First-principles data

At the PBEsol + Landauer transport level, B at the Σ5 (210)[001] symmetric tilt grain boundary in fcc Cu (interstitial, 7.0 solute atoms per nm²) (remark: the same calculation in r2SCAN missed its lab check on pure metals' clean boundaries; may not be converged) shows a solute contribution to the specific grain boundary resistance of 0.275 fΩ m², a RA product of 0.414 fΩ m², a mean electron reflection probability of 32.4 % and an area-normalized Landauer conductance of 0.7830 ×10¹⁵ S/m².
At the r²SCAN + Landauer transport level, H at the Σ13 (431) symmetric tilt boundary with a [-111] tilt axis in bcc molybdenum (interstitial, 0.99 solute atoms per nm²) (remark: this method missed its lab check on pure metals' clean boundaries; may not be converged) shows a solute contribution to the specific grain boundary resistance of -0.017 fΩ m², a RA product of 0.793 fΩ m², a mean electron reflection probability of 48.5 % and an area-normalized Landauer conductance of 0.6109 ×10¹⁵ S/m².
At the r²SCAN + Landauer transport level, interstitial C at the asymmetric 53° GB in hexagonal close-packed Ru with boundary planes (12 -10 -2 3)/(-4 -6 10 13) (site ranked 10 of 123 from the most stable by a learned potential, 0.77 solute atoms per nm²) (remark: this method missed its lab check on pure metals' clean boundaries; it moved off that site as it relaxed) shows a solute contribution to the specific grain boundary resistance of -0.005 fΩ m², a RA product of 0.781 fΩ m², a mean R for electrons entering the boundary from the (12 -10 -2 3) grain of 51.7 %, a mean R for electrons entering the boundary from the (-4 -6 10 13) grain of 59.0 % and an area-normalized Landauer conductance of 0.7081 ×10¹⁵ S/m².
According to LAK + Landauer transport, the S-on-Ni substitutional defect at a CsCl-type NiAl Σ5 (210)[001] symmetric tilt CSL boundary (1.36 solute atoms per nm²) (remark: the same calculation in r2SCAN missed its lab check on pure metals' clean boundaries; may not be converged) has a solute contribution to the specific grain boundary resistance of 0.258 fΩ m², a RA product of 1.11 fΩ m², a mean electron reflection probability of 52.9 % and an area-normalized Landauer conductance of 0.4775 ×10¹⁵ S/m².
According to r²SCAN + Landauer transport, B at the Σ11 (113)[1-10] symmetric tilt grain boundary in fcc Rh (interstitial, 8.35 solute atoms per nm²) (remark: this method missed its lab check on pure metals' clean boundaries; may not be converged) has a solute contribution to the specific grain boundary resistance of 0.158 fΩ m², a RA product of 0.352 fΩ m², a mean electron reflection probability of 45.4 % and an area-normalized Landauer conductance of 1.287 ×10¹⁵ S/m².
At the PBEsol + Landauer transport level, the CsCl-type RuAl Σ3 (111)[1-10] symmetric tilt boundary with P replacing Al (1.62 solute atoms per nm²) (remark: the same calculation in r2SCAN missed its lab check on pure metals' clean boundaries; may not be converged) shows a solute contribution to the specific grain boundary resistance of -0.15 fΩ m², a RA product of 1.35 fΩ m², a mean electron reflection probability of 65.1 % and an area-normalized Landauer conductance of 0.4832 ×10¹⁵ S/m².
According to PBEsol + Landauer transport, Ru at the Σ5 [001] symmetric tilt grain boundary with (210) boundary plane in fcc Ir (substituting for Ir, 1.21 solute atoms per nm²) (remark: the same calculation in r2SCAN missed its lab check on pure metals' clean boundaries; the solute hardly binds there; the solute's site lies off the boundary plane; may not be converged) has a solute contribution to the specific grain boundary resistance of 0.025 fΩ m², a RA product of 0.473 fΩ m², a mean electron reflection probability of 49.4 % and an area-normalized Landauer conductance of 1.045 ×10¹⁵ S/m².